Simulation summary

Compound  Symmetry  Case  Method  Remark  Activation energy for migration in three dimensions [eV]  Maximum saddle-point energy of the dopant-moving jumps, with the lowest dopant–vacancy pair as zero [eV]
IrAl  Pm3̄m  Ru diffusing by the vacancy mechanism, starting from Ru on Al's site and a vacancy of Al, whose lowest pair has Ru moved to Ir's site  optB86b-vdW on r2SCAN geometries  not checked against measurements; an upper bound; activation energies built on it missed their lab check  1.90  1.66